1. the reaction Rh(cod)(Cp)* + O* → Rh(cyclo[CH2CH2CHCHCH2CHCHCH])(Cp)* + OH* on Rh(111) precovered with 7.6 O per nm², 1.57 nm² cell, cod: 1,5-cyclooctadiene: harmonic transition-state theory on optB88-vdW//rev-vdW-DF2 (remark: the same calculation in rev-vdW-DF2 missed its lab check on clean surfaces' barriers; the layer rearranges into a higher form than its reference, and a lower one may exist; the search may have missed a lower arrangement of the layer; may be too fast, as any rise to the separated fragments isn't counted) log10 of the forward rate constant in s⁻¹ (200 °C, per site at unit coverages) 6.3, log10 of the forward rate constant in s⁻¹ (300 °C, per site at unit coverages) 7.6, log10 of the forward rate constant in s⁻¹ (400 °C, per site at unit coverages) 8.5
2. amorphous In-Ga-Zn oxide (In:Ga:Zn = 1:1:2), Ga atom (bonded to 4 O; 3.60 Å from the defect) at interstitial H (charge -1; as a hydroxyl; nearest metals Ga at 2.4 Å, In at 2.6 Å, Zn at 2.9 Å, Ga at 3.1 Å and Ga at 3.3 Å): HSE06 on r²SCAN geometries (remark: such values missed their lab check; a learned potential made the glass; metals trap two of the electrons, and in HSE06 such forms are almost never as stable as charge +1; includes a lasting rearrangement of the glass; the sign means little, as η is near 1) quadrupole coupling C_Q of ⁷¹Ga -20.4 MHz
3. the first intermediate in the aqueous cleavage of the Si-N bond of Si(NH2)(OH)2-NH2 (a cluster model of silicon nitride) by water (helped by H3PO4), 3 further explicit waters, etchant at 1 mol/L, associative path; at this point: adduct: ωB97M-V/SMD//B3LYP-D4 Si-N Wiberg bond order (bond to the leaving group) 0.44, intrinsic atomic orbital charge on the central Si 1.80 e, intrinsic atomic orbital charge on the leaving N -0.76 e
4. MeSH adsorbed on bare α-Al2O3(0001), coverage 0.73 per nm², intact: HSE06-D3//r²SCAN+rVV10 (remark: not checked against measurements) adsorption energy (negative if bound) -1.43 eV